Simulation summary

- NH₃* dissociation to NH₂* and H* on the Mo(110) surface with 2.3 preadsorbed EtCp ligands per nm², 1.75 nm² of surface per periodic cell: harmonic transition-state theory on RPBE//rev-vdW-DF2 (remark: any barrier to entering the layer is left out) log10(sr) at 300 °C, with sr the reactive sticking coefficient without blocking by the layer -9.6
- H₂* → 2 H* over amidinate-covered Ru(101̄5) at a Me-amd density of 2.4 nm⁻², 1.69 nm² cell, Me-amd: N,N'-dimethylacetamidinate: harmonic transition-state theory on optB88-vdW//rev-vdW-DF2 (remark: the same calculation in rev-vdW-DF2 missed its lab check on clean surfaces' barriers; any barrier to entering the layer is left out) log10(sr) at 300 °C, with sr the reactive sticking coefficient without blocking by the layer -1.8
- reaction Ir(C2H4)2(Cp)* → Ir(C2H4)2* + (Cp)* on Ir(111) precovered with 5.6 NH per nm², 1.61 nm² of surface per periodic cell: harmonic transition-state theory on rev-vdW-DF2 (remark: this method missed its lab check on clean surfaces' barriers; counts from the reactant's rearranged layer; the search may have missed a lower arrangement of the layer; a lower path, on which other bonds change too, may exist; the saddle is mainly another motion than the bond's breaking; may be too fast, as any rise to the separated fragments isn't counted) log10(sr) at 300 °C, with sr the reactive sticking coefficient without blocking by the layer -13.6
- CH₃CH(CH₃)OH* dissociation to CH₃CH(CH₂)OH* and H* on Rh(111) with 1.9 preadsorbed methylcyclopentadienyl groups per nm², 1.57 nm² of surface per periodic cell: harmonic transition-state theory on RPBE//rev-vdW-DF2 (remark: any barrier to entering the layer is left out; may be too fast, as any rise to the separated fragments isn't counted) log10(sr) at 300 °C, with sr the reactive sticking coefficient without blocking by the layer -16.5